Simulation summary

With HSE06, we obtain for CZSiS (Cu₂ZnSiS₄) in Pc, #7 a computed band gap of 3.10 eV. When Cu2ZnSiS4 (wurtz-stannite, Pmn21) is measured, the band gap is 2.99 eV (indirect, E perpendicular to c, extrapolated to 0 K).